DFT results

At the HSE06 ΔSCF on r²SCAN geometries level, a pair made of scandium incorporated on the gallium sublattice and beryllium incorporated on the gallium sublattice in wurtzite gallium nitride (charge -1, atom: Sc with 4 N at 2.04 to 2.11 Å, part of the defect) (remark: such values missed their lab check, which had only other elements) shows a Sc 2p core-level binding energy shift relative to substitutional Sc on the Ga site in charge state 0 of -0.45 eV.
At the r²SCAN ΔSCF level, Sc on Mg's site next to a vacancy of Mg in MgO [Fm-3m] (charge -1, atom: Sc with 6 O at 2.03 to 2.19 Å, part of the defect) (remark: such values missed their lab check, which had only other elements) shows a Sc 2p core-level binding energy shift relative to substitutional Sc on the Mg site in charge state +1 of -0.93 eV, an initial-state contribution to the Sc 2p core-level shift relative to substitutional Sc on the Mg site in charge state +1 of -0.93 eV and a core-hole screening contribution to the Sc 2p binding-energy shift with respect to substitutional Sc_Mg with charge +1 of 0.00 eV.
According to r²SCAN ΔSCF, a pair made of a copper interstitial defect and scandium incorporated on the hafnium sublattice in baddeleyite-type hafnium oxide (charge 0, atom: Sc with 7 O at 2.06 to 2.40 Å and 1 Cu at 2.44 Å, part of the defect) (remark: such values missed their lab check, which had only other elements) has a Sc 2p core-level binding energy shift relative to substitutional Sc on the Hf site in charge state -1 of -0.09 eV, an initial-state contribution to the Sc 2p core-level shift relative to substitutional Sc on the Hf site in charge state -1 of 0.06 eV and a core-hole screening contribution to the Sc 2p binding-energy shift with respect to substitutional Sc_Hf with charge -1 of -0.15 eV.
According to HSE06 ΔSCF on r²SCAN geometries, a pair made of scandium incorporated on the silicon sublattice and arsenic incorporated on the silicon sublattice in 4H-silicon carbide (4H polytype, charge 0, on the Si site with 4 C at 1.89 to 1.90 Å and the Si site with 4 C at 1.88 to 1.89 Å, atom: Sc with 4 C at 2.10 to 2.17 Å, part of the defect) (remark: such values missed their lab check, which had only other elements) has a Sc 2p core-level binding energy shift relative to substitutional Sc on the Si site in charge state -1 of 0.42 eV.